Simulation summary

At the PBEsol level, ordered Cs0.5Li0.5I (P4/nmm, No. 129) (uniaxial [001] strain of +1.5%) shows a static εr of 8.3.
At the PBEsol level, LiZn2GaS4 (I-42m, No. 121) shows a static εr of 8.4.
According to PBEsol, CaAgAsO4 (I-4, No. 82) has a static εr of 7.8.
According to PBEsol, Cs2HSeI (P21/m, No. 11) has a static εr of 6.2.
At the PBEsol level, FrK3Br4 (Cmmm, No. 65) shows a static εr of 6.3.
At the PBEsol level, CdZn3Ge2O8 (R-3m, No. 166) (remark: doubtful) shows a static εr of 13.5.
At the PBEsol level, SrCaNCl (P-6m2) shows a static εr of 14.6.
At the PBEsol level, LaSeO3F (P-1, No. 2) shows a static εr of 9.2.